First-principles data

## low quartz (SiO$_{2}$), Hf$_\text{Si}$-H$_\text{i}$ pair, charge 0, spin 1/2, about C1 symmetry, nucleus: O with 2 Si at 1.61 Å, 2.53 Å from the atom with the most spin
PBEsol on HSE06 geometries results
remark: this charge is never the stable one
isotropic ¹⁷O hyperfine coupling a: -3.79 MHz
axial ¹⁷O hyperfine coupling b (A∥ = a + 2b): -3.05 MHz
quadrupole coupling eQVzz/h of ¹⁷O: -5.20 MHz
net spin on the atom (in its Voronoi cell): 0.016 electrons